Calculated properties

Within transition-state theory on HSE06-D3(BJ)//r2SCAN+rVV10, Mo(CO)6 adsorbed on a full inhibitor layer of methanesulfonic acid (bound by MeSO3H + OH* → CH3SO3* + H2O; 3.6 per nm²), less one molecule per cell, on non-crystalline Al2O3 with 7.2 surface OH groups per square nanometer (1.11 nm² periodic slab, gas held at 10 Pa) (remark: not checked against measurements; one patch of a glass that a learned potential made; the slab has a lower form; with estimated vibrations) is found to have a log₁₀ of the equilibrium fractional surface coverage of the undissociated molecule at 250 °C, reactions excluded of -6.1.
Trichloro(cyclopentadienyl)hafnium adsorbed on a full inhibitor layer of bis(dimethylamino)dimethylsilane (bound by SiMe2(NMe2)2 + H* → SiC4H12N* + C2H7N; 1.7 per nm²), less one molecule per cell, on non-crystalline HfO2 with 6.7 surface OH groups per square nanometer (1.19 nm² periodic slab, gas held at 10 Pa) was studied in transition-state theory on optB88-vdW//r2SCAN+rVV10 (remark: not checked against measurements; one patch of a glass that a learned potential made; with estimated vibrations), where its log₁₀ of the equilibrium fractional surface coverage of the undissociated molecule at 250 °C, reactions excluded equals -3.8.
Within transition-state theory on r2SCAN+rVV10, TaCl5 adsorbed on bare W(110) (1.13 nm² cell, gas at 10 Pa) is found to have a log₁₀ of the equilibrium fractional surface coverage of the undissociated molecule at 250 °C, reactions excluded of 0.0.
Within transition-state theory on rev-vdW-DF2//r2SCAN+rVV10, (1,3-cyclohexadiene)(p-cymene)ruthenium adsorbed on AlN(0001) with θ(NH2) = 0.75 and θ(NH3) = 0.25 per top-layer Al atom (1.00 nm² periodic slab, gas held at 10 Pa) (remark: not checked against measurements; crowded by its periodic images; the polar slab has an unscreened field) is found to have a log₁₀ of the equilibrium fractional surface coverage of the undissociated molecule at 250 °C, reactions excluded of -7.2.
Tricarbonyl(trimethylenemethane)ruthenium adsorbed on a full inhibitor layer of trichloro(propyl)silane (bound by Si(nPr)Cl3 → SiC3H7Cl2* + Cl*; 2.0 per nm²), less one molecule per cell, on bare Cu(111) (1.48 nm² cell, gas at 10 Pa) was studied in transition-state theory on r2SCAN+rVV10 (remark: not checked against measurements; with estimated vibrations), where its log₁₀ of the equilibrium fractional surface coverage of the undissociated molecule at 250 °C, reactions excluded equals -1.4.
Within transition-state theory on rev-vdW-DF2//r2SCAN+rVV10, MoOF4 adsorbed on a full inhibitor layer of acetic acid (bound by AcOH + OH* → C2H3O2* + H2O; 3.4 per nm²), less one molecule per cell, on non-crystalline SiO2 with 4.1 surface OH groups per square nanometer (1.45 nm² periodic slab, gas held at 10 Pa) (remark: not checked against measurements; one patch of a glass that a learned potential made; the slab has a lower form; with estimated vibrations) is found to have a log₁₀ of the equilibrium fractional surface coverage of the undissociated molecule at 400 °C, reactions excluded of -7.6.
Tetrakis(dimethylamido)molybdenum adsorbed on a full inhibitor layer of bis(dimethylamino)dimethylsilane (bound by SiMe2(NMe2)2 → SiC4H12N* + C2H6N*; 1.1 per nm²), less one molecule per cell, on bare TiN(100) (1.78 nm² cell, gas at 10 Pa) was studied in transition-state theory on optB88-vdW//r2SCAN+rVV10 (remark: not checked against measurements; with estimated vibrations), where its log₁₀ of the equilibrium fractional surface coverage of the undissociated molecule at 250 °C, reactions excluded equals 0.0.
Within transition-state theory on r2SCAN+rVV10, bis(acetylacetonato)dioxomolybdenum adsorbed on amorphous WO3 with 4.1 × 10¹⁴ OH/cm² (model of W native oxide) (1.46 nm² periodic slab, gas held at 10 Pa) (remark: not checked against measurements; one patch of a glass that a learned potential made) is found to have a log₁₀ of the equilibrium fractional surface coverage of the undissociated molecule at 250 °C, reactions excluded of -1.8.
HfCl4 adsorbed on a full inhibitor layer of 1,2-ethanedithiol (bound by ethanedithiol + NH2* → C2H5S2* + NH3; 3.4 per nm²), less one molecule per cell, on NH2/NH-terminated amorphous Si3N4 (4.3 NH2/nm², 4.3 NH/nm²) (1.16 nm² periodic slab, gas held at 10 Pa) was studied in transition-state theory on ωB97M-V//r2SCAN+rVV10 (remark: not checked against measurements; one patch of a glass that a learned potential made; the reference layer relaxed to a lower form; the slab has a lower form; with estimated vibrations), where its log₁₀ of the equilibrium fractional surface coverage of the undissociated molecule at 250 °C, reactions excluded equals -0.2.
Within transition-state theory on ωB97M-V//r2SCAN+rVV10, tricarbonyl(2,3-dimethylbutadiene)ruthenium adsorbed on amorphous Ta2O5 with 4.7 OH per nm² (1.27 nm² cell, gas at 10 Pa) (remark: not checked against measurements; one patch of a glass that a learned potential made; the slab has a lower form) is found to have a log₁₀ of the equilibrium fractional surface coverage of the undissociated molecule at 250 °C, reactions excluded of -3.7.
MoCl5 adsorbed on a full inhibitor layer of aniline (bound by aniline → C6H6N* + ½ H2; 1.9 per nm²), less one molecule per cell, on clean ruthenium (0001) surface (1.57 nm² periodic slab, gas held at 10 Pa) was studied in transition-state theory on rev-vdW-DF2//r2SCAN+rVV10 (remark: not checked against measurements; with estimated vibrations), where its log₁₀ of the equilibrium fractional surface coverage of the undissociated molecule at 400 °C, reactions excluded equals 0.0.
H2 adsorbed on a full inhibitor layer of 3-hexyne (bound by hexyne + H* → C6H11*; 2.8 per nm²) on Cu2O(100) with 5.6 bridging OH/nm² (model of native copper oxide) (1.43 nm² periodic slab, gas held at 10 Pa) was studied in transition-state theory on optB88-vdW//r2SCAN+rVV10 (remark: r2SCAN+rVV10 missed its lab check on layers' densities and losses), where its log₁₀ of the equilibrium fractional surface coverage of the undissociated molecule at 250 °C, reactions excluded equals -7.9.
Within transition-state theory on rev-vdW-DF2//r2SCAN+rVV10, PH3 adsorbed on 2×1-reconstructed Si(100) with both atoms of each dimer terminated by one H apiece (1.18 nm² periodic slab, gas held at 10 Pa) (remark: not checked against measurements) is found to have a log₁₀ of the equilibrium fractional surface coverage of the undissociated molecule at 250 °C, reactions excluded of -8.8.
Within transition-state theory on r2SCAN+rVV10, MoCl5 adsorbed on a full inhibitor layer of (dimethylamino)trimethylsilane (bound by SiMe3(NMe2) → SiC5H14N* + ½ H2; 2.0 per nm²) on bare Co(0001) (1.47 nm² cell, gas at 10 Pa) (remark: not checked against measurements; the inhibitors move aside, over an unknown barrier; with estimated vibrations) is found to have a log₁₀ of the equilibrium fractional surface coverage of the undissociated molecule at 400 °C, reactions excluded of 0.0.
Within transition-state theory on optB88-vdW//r2SCAN+rVV10, tetrakis(dimethylamido)hafnium adsorbed on a full inhibitor layer of butanal (bound by butanal → C4H7O* + H*; 3.8 per nm²), less one molecule per cell, on bare C54-TiSi2(001) (1.57 nm² cell, gas at 10 Pa) (remark: not checked against measurements; the inhibitors move aside, over an unknown barrier; the slab has a lower form; with estimated vibrations) is found to have a log₁₀ of the equilibrium fractional surface coverage of the undissociated molecule at 250 °C, reactions excluded of -2.5.
Within transition-state theory on r2SCAN+rVV10, MoO2Cl2 adsorbed on a full inhibitor layer of pivalic acid (bound by tBuCOOH → C5H9O* + O* + ½ H2; 2.6 per nm²), less one molecule per cell, on clean molybdenum (110) surface (1.54 nm² periodic slab, gas held at 10 Pa) (remark: not checked against measurements; with estimated vibrations) is found to have a log₁₀ of the equilibrium fractional surface coverage of the undissociated molecule at 400 °C, reactions excluded of 0.0.
Tetrakis(dimethylamido)zirconium adsorbed on a full inhibitor layer of acetic acid (bound by AcOH + OH* → C2H3O2* + H2O; 4.5 per nm²), less one molecule per cell, on hydroxylated monoclinic ZrO2(-111) facet bearing 4.5 bridging OH groups per square nanometer (1.33 nm² periodic slab, gas held at 10 Pa) was studied in transition-state theory on ωB97M-V//r2SCAN+rVV10 (remark: not checked against measurements; with estimated vibrations), where its log₁₀ of the equilibrium fractional surface coverage of the undissociated molecule at 250 °C, reactions excluded equals -6.8.
RuO4 adsorbed on native oxide of molybdenum, modeled as amorphous MoO3 with 4.1 OH per nm² (1.46 nm² periodic slab, gas held at 10 Pa) was studied in transition-state theory on HSE06-D3(BJ)//r2SCAN+rVV10 (remark: not checked against measurements; one patch of a glass that a learned potential made), where its log₁₀ of the equilibrium fractional surface coverage of the undissociated molecule at 250 °C, reactions excluded equals -8.4.